When Br2ClCs4F4I (Amm2) is calculated with WC, the calculated band gap is 2.49 eV.

When Cl4Li2Pb (C2/m) is calculated with r²SCAN, the density ρ is 3.310 g/cm^3, the mean nearest-neighbour distance is 2.431 Å, the unit-cell parameter a is 13.22 Å, the cell parameter along the b axis is 4.259 Å, the unit-cell parameter c is 6.665 Å and the conventional-cell β is 104.0 degrees.

We ran LDA on Ge9Si (I-4m2) (under uniaxial strain of +1.6% in the [110] direction) and found that its calculated minimum direct energy gap is 0.305 eV.

We ran r²SCAN on AsBaBiCaO6 (R3) and found that its lowest zone-centre optic mode frequency (negative when imaginary) is 121.8 cm-1, its mean electronic dielectric constant ε_∞ is 5.052, its directionally averaged long-wavelength refractive index is 2.248 and its birefringence Δn (n_e − n_o) is -0.095.

We ran GGA-PBEsol on Cu2Sr2Zn (Immm) (remark: without LO-TO splitting) and found that its highest-frequency Γ mode without LO–TO splitting is 222 cm-1.

We ran GGA-PBEsol on BiO6ScSr2 (R-3) (remark: without LO-TO splitting) and found that its highest-frequency Γ mode without LO–TO splitting is 695 cm-1.

When CuPtScSn (F-43m) is calculated with r2SCAN+rVV10, the average volume per atom is 16.9 Å³/atom.

We ran SevenNet-l3i5 (machine-learned potential) on AlHfPdPt (F-43m) (remark: without LO-TO splitting) and found that its highest-frequency Γ mode without LO–TO splitting is 204 cm-1.